According to scalar-relativistic r2SCAN, a neutral Tc atom interacting with a neutral Hg atom in vacuum (lowest electronic state found, relative to the separate atoms) (remark: not checked against measurements) has an E_int at R = 0.4 Å of 7819.7 eV, an E_int at R = 0.45 Å of 5446.7 eV, an E_int at R = 0.5 Å of 3888.4 eV, an E_int at R = 0.6 Å of 2136.3 eV, an E_int at R = 0.7 Å of 1241.1 eV and an E_int at R = 0.8 Å of 732.7 eV. At the scalar-relativistic CCSD(T) level, a neutral Se atom interacting with a neutral Y atom in vacuum (lowest electronic state found, relative to the separate atoms) (remark: not checked against measurements) shows an E_int at R = 1.8 Å of 3.012 eV, an E_int at R = 2 Å of -1.986 eV and an E_int at R = 2.2 Å of -4.076 eV. According to scalar-relativistic Hartree-Fock, a neutral S atom interacting with a neutral Ar atom in vacuum (lowest electronic state found, relative to the separate atoms) (remark: not checked against measurements) has an E_int at R = 0.15 Å of 10236.4 eV, an E_int at R = 0.2 Å of 5883.0 eV, an E_int at R = 0.25 Å of 3724.3 eV, an E_int at R = 0.3 Å of 2565.9 eV, an E_int at R = 0.35 Å of 1828.6 eV and an E_int at R = 0.4 Å of 1296.7 eV. At the scalar-relativistic PBE0 level, a neutral Ne atom interacting with a neutral Cr atom in vacuum (lowest electronic state found, relative to the separate atoms) (remark: not checked against measurements) shows an E_int at R = 1.5 Å of 5.252 eV, an E_int at R = 1.6 Å of 3.659 eV, an E_int at R = 1.8 Å of 1.716 eV, an E_int at R = 2 Å of 0.863 eV, an E_int at R = 2.2 Å of 0.469 eV and an E_int at R = 2.4 Å of 0.269 eV. At the scalar-relativistic r2SCAN level, a neutral Sc atom interacting with a neutral Ru atom in vacuum (lowest electronic state found, relative to the separate atoms) (remark: not checked against measurements) shows an E_int at R = 1.2 Å of 33.14 eV, an E_int at R = 1.3 Å of 17.17 eV, an E_int at R = 1.4 Å of 7.359 eV, an E_int at R = 1.5 Å of 1.565 eV, an E_int at R = 1.6 Å of -1.640 eV and an E_int at R = 1.8 Å of -3.802 eV. According to scalar-relativistic PBE0, a neutral S atom interacting with a neutral Br atom in vacuum (lowest electronic state found, relative to the separate atoms) (remark: not checked against measurements) has an E_int at R = 1.1 Å of 68.83 eV, an E_int at R = 1.2 Å of 43.61 eV, an E_int at R = 1.3 Å of 26.64 eV, an E_int at R = 1.4 Å of 15.45 eV, an E_int at R = 1.5 Å of 8.180 eV and an E_int at R = 1.6 Å of 3.541 eV. At the scalar-relativistic MP2 level, a neutral Zn atom interacting with a neutral Sr atom in vacuum (lowest electronic state found, relative to the separate atoms) (remark: not checked against measurements) shows an E_int at R = 0.4 Å of 3479.5 eV, an E_int at R = 0.45 Å of 2485.8 eV, an E_int at R = 0.5 Å of 1816.0 eV, an E_int at R = 0.6 Å of 1035.6 eV, an E_int at R = 0.7 Å of 569.0 eV and an E_int at R = 0.8 Å of 327.6 eV. According to scalar-relativistic CCSD(T), a neutral Mn atom interacting with a neutral Pt atom in vacuum (lowest electronic state found, relative to the separate atoms) (remark: not checked against measurements) has an E_int at R = 0.3 Å of 10703.7 eV, an E_int at R = 0.35 Å of 7102.9 eV and an E_int at R = 0.9 Å of 244.3 eV. At the scalar-relativistic Hartree-Fock level, an isolated pair of neutral In and W atoms (lowest electronic state found, relative to the separate atoms) (remark: not checked against measurements) shows an E_int at R = 0.9 Å of 440.5 eV and an E_int at R = 1 Å of 277.8 eV. According to scalar-relativistic r2SCAN, an isolated pair of neutral Zr and Pt atoms (lowest electronic state found, relative to the separate atoms) (remark: not checked against measurements) has an E_int at R = 0.35 Å of 10491.9 eV, an E_int at R = 0.4 Å of 7216.1 eV, an E_int at R = 0.45 Å of 5049.9 eV, an E_int at R = 0.5 Å of 3575.5 eV, an E_int at R = 0.6 Å of 1923.6 eV and an E_int at R = 0.7 Å of 1112.9 eV. At the scalar-relativistic Hartree-Fock level, an isolated pair of neutral He and Fe atoms (lowest electronic state found, relative to the separate atoms) (remark: not checked against measurements) shows an E_int at R = 0.25 Å of 757.2 eV, an E_int at R = 0.3 Å of 494.5 eV, an E_int at R = 0.35 Å of 333.8 eV, an E_int at R = 0.4 Å of 232.7 eV, an E_int at R = 0.45 Å of 167.2 eV and an E_int at R = 0.5 Å of 123.7 eV. At the scalar-relativistic PBE0 level, a neutral Fe atom interacting with a neutral Sr atom in vacuum (lowest electronic state found, relative to the separate atoms) (remark: not checked against measurements) shows an E_int at R = 0.25 Å of 10120.3 eV, an E_int at R = 0.3 Å of 6711.9 eV, an E_int at R = 0.35 Å of 4449.4 eV, an E_int at R = 0.4 Å of 3067.4 eV, an E_int at R = 0.45 Å of 2201.3 eV and an E_int at R = 0.5 Å of 1613.9 eV. According to scalar-relativistic PBE0, a neutral I atom interacting with a neutral Ba atom in vacuum (lowest electronic state found, relative to the separate atoms) (remark: not checked against measurements) has an E_int at R = 2.4 Å of -0.755 eV and an E_int at R = 2.6 Å of -2.575 eV. According to scalar-relativistic CCSD(T), a neutral Be atom interacting with a neutral Cr atom in vacuum (lowest electronic state found, relative to the separate atoms) (remark: not checked against measurements) has an E_int at R = 0.07 Å of 12038.4 eV, an E_int at R = 0.1 Å of 7094.2 eV, an E_int at R = 0.125 Å of 4986.9 eV, an E_int at R = 0.15 Å of 3682.9 eV, an E_int at R = 0.2 Å of 2178.6 eV and an E_int at R = 0.25 Å of 1367.1 eV. At the scalar-relativistic MP2 level, a neutral Si atom interacting with a neutral Mo atom in vacuum (lowest electronic state found, relative to the separate atoms) (remark: not checked against measurements) shows an E_int at R = 0.6 Å of 636.7 eV, an E_int at R = 0.7 Å of 390.9 eV, an E_int at R = 0.8 Å of 251.1 eV, an E_int at R = 0.9 Å of 162.5 eV, an E_int at R = 1 Å of 103.9 eV and an E_int at R = 1.1 Å of 66.16 eV. At the scalar-relativistic LDA level, a neutral Cd atom interacting with a neutral Pt atom in vacuum (lowest electronic state found, relative to the separate atoms) (remark: not checked against measurements; lacks spin-orbit coupling, which matters here) shows an E_int at R = 1.1 Å of 185.5 eV, an E_int at R = 1.2 Å of 119.2 eV, an E_int at R = 1.3 Å of 76.43 eV, an E_int at R = 1.4 Å of 48.66 eV, an E_int at R = 1.5 Å of 30.50 eV and an E_int at R = 1.6 Å of 18.56 eV. According to scalar-relativistic r2SCAN, a neutral Sc atom interacting with a neutral As atom in vacuum (lowest electronic state found, relative to the separate atoms) (remark: not checked against measurements) has an E_int at R = 2 Å of -1.916 eV and an E_int at R = 2.2 Å of -2.748 eV. According to scalar-relativistic PBE0, a neutral O atom interacting with a neutral Au atom in vacuum (lowest electronic state found, relative to the separate atoms) (remark: not checked against measurements) has an E_int at R = 0.5 Å of 962.4 eV, an E_int at R = 0.6 Å of 524.6 eV, an E_int at R = 0.7 Å of 294.9 eV, an E_int at R = 0.8 Å of 171.5 eV, an E_int at R = 0.9 Å of 101.9 eV and an E_int at R = 1 Å of 60.50 eV. According to scalar-relativistic CCSD(T), a neutral Fe atom interacting with a neutral Rh atom in vacuum (lowest electronic state found, relative to the separate atoms) (remark: not checked against measurements) has an E_int at R = 0.7 Å of 543.1 eV, an E_int at R = 0.8 Å of 306.8 eV, an E_int at R = 0.9 Å of 180.0 eV, an E_int at R = 1 Å of 107.2 eV, an E_int at R = 1.1 Å of 63.63 eV and an E_int at R = 1.2 Å of 37.33 eV. According to scalar-relativistic MP2, an isolated pair of neutral Ga and Rb atoms (lowest electronic state found, relative to the separate atoms) (remark: not checked against measurements) has an E_int at R = 0.9 Å of 208.2 eV, an E_int at R = 1 Å of 134.9 eV, an E_int at R = 1.1 Å of 89.99 eV, an E_int at R = 1.2 Å of 61.06 eV, an E_int at R = 1.3 Å of 41.87 eV and an E_int at R = 1.4 Å of 29.01 eV. According to scalar-relativistic ωB97M-V, an isolated pair of neutral I and W atoms (lowest electronic state found, relative to the separate atoms) (remark: not checked against measurements; lacks spin-orbit coupling, which matters here) has an E_int at R = 2 Å of 2.114 eV, an E_int at R = 2.2 Å of -1.334 eV and an E_int at R = 2.4 Å of -2.721 eV. According to scalar-relativistic CCSD(T), a neutral As atom interacting with a neutral Kr atom in vacuum (lowest electronic state found, relative to the separate atoms) (remark: not checked against measurements) has an E_int at R = 0.6 Å of 1081.4 eV, an E_int at R = 0.7 Å of 601.5 eV, an E_int at R = 0.8 Å of 357.4 eV, an E_int at R = 0.9 Å of 226.0 eV, an E_int at R = 1 Å of 149.3 eV and an E_int at R = 1.1 Å of 100.8 eV. At the scalar-relativistic MP2 level, a neutral N atom interacting with a neutral Os atom in vacuum (lowest electronic state found, relative to the separate atoms) (remark: not checked against measurements) shows an E_int at R = 0.6 Å of 434.5 eV and an E_int at R = 0.7 Å of 239.6 eV. At the scalar-relativistic MP2 level, a neutral Zn atom interacting with a neutral I atom in vacuum (lowest electronic state found, relative to the separate atoms) (remark: not checked against measurements) shows an E_int at R = 0.7 Å of 754.4 eV, an E_int at R = 0.8 Å of 457.9 eV, an E_int at R = 0.9 Å of 277.5 eV, an E_int at R = 1 Å of 170.0 eV, an E_int at R = 1.1 Å of 106.3 eV and an E_int at R = 1.2 Å of 67.78 eV.